Crystal  Symmetry  Theory  Calculated minimum direct band gap [eV]
Mo₄SeTe₇  P3m1, no. 156  r2SCAN  0.524